DFT results

compound & symmetry & theory & calculated band gap E$_g$ [eV] \\
\hline
rhombohedral PtNi$_3$Si$_4$ & R3 & DFT (LDA) & 0.00 \\